When Bi on a lattice site (BiSi) in diamond cubic elemental silicon (Fd-3m) (charge 0, spin 1/2, about Td symmetry, nucleus: Bi with 4 Si at 2.63 Å, part of the defect, 2.63 Å from the atom with the most spin) is calculated with r²SCAN on HSE06 geometries (remark: the cell is far too small for this state; the isotropic part lacks core polarization), the ²⁰⁹Bi isotropic hyperfine coupling constant A_iso is 3253 MHz and the anisotropic ²⁰⁹Bi hyperfine constant b (A∥ = a + 2b) is 0.00 MHz.
We ran PBEsol on HSE06 geometries on Bi at the In position (BiIn) in bixbyite diindium trioxide (Ia-3) (charge +1, spin 1/2, on the In site with 6 O at a mean 2.19 Å, about C2 symmetry, nucleus: Bi with 6 O at 2.17 to 2.25 Å, part of the defect and with the most spin) (remark: the isotropic part lacks core polarization) and found that its ²⁰⁹Bi isotropic hyperfine coupling constant A_iso is 20163 MHz and its anisotropic ²⁰⁹Bi hyperfine constant b (A∥ = a + 2b) is 5.41 MHz.
We ran DD-PBE0 on HSE06 geometries on Bi replacing Al in corundum (aluminium oxide) (charge +1, spin 1/2, about C3 symmetry, nucleus: Bi with 6 O at 2.08 to 2.22 Å, part of the defect and with the most spin) (remark: the isotropic part lacks core polarization) and found that its ²⁰⁹Bi isotropic hyperfine coupling constant A_iso is 31509 MHz and its anisotropic ²⁰⁹Bi hyperfine constant b (A∥ = a + 2b) is 43.6 MHz.